First-principles data

When the reaction O-AlCl(OH)* + H2O → O-Al(OH)2* + HCl (co-reactant's ligand exchange; following O-H* + AlCl3 → O-AlCl2* + HCl and then O-AlCl2* + H2O → O-AlCl(OH)* + HCl; the grafted Al is bonded to one O and one OH of the surface) on α-cristobalite SiO2(101) with 4.9 single silanols per nm² (1.63 nm² cell) is calculated with transition-state theory on HSE06-D3(BJ)//r2SCAN+rVV10 (remark: r2SCAN+rVV10 missed its lab check on barriers; a higher saddle may lie on the way; the products lie above the transition state), the decadic logarithm of the rate of passage over the barrier (s⁻¹ per empty site) starting from gas at 1 Torr and 200 °C is 0.4, the decadic logarithm of the rate of passage over the barrier (s⁻¹ per empty site) starting from gas at 1 Torr and 300 °C is 0.6, the decadic logarithm of the rate of passage over the barrier (s⁻¹ per empty site) starting from gas at 1 Torr and 400 °C is 0.8, the common logarithm of the rate coefficient in s⁻¹ for reaction from the adsorbed state at T = 100 °C is -0.9, the common logarithm of the rate coefficient in s⁻¹ for reaction from the adsorbed state at T = 200 °C is 1.9 and the common logarithm of the rate coefficient in s⁻¹ for reaction from the adsorbed state at T = 300 °C is 3.8.